Computed values

## Sc$_{3}$In$_{3}$ZrSe$_{8}$ (space group R$\bar{3}$m, rhombohedral), In vacancy defect (Vac$_{\mathrm{In}}$), defect formation energy minimized over growth conditions
r2SCAN+rVV10 with HSE06 band edges results
remark: Its formation energy is below zero at every Fermi level, so either the crystal takes up this defect in bulk, or a competing phase that would limit it isn't listed
formation energy with Fermi level in mid gap: -0.27 eV

## BeCdGe2P4 (space group I-4), Li on Be's site, in the growth that favours it most
r2SCAN with HSE06 band edges results
formation energy with Fermi level in mid gap: 0.21 eV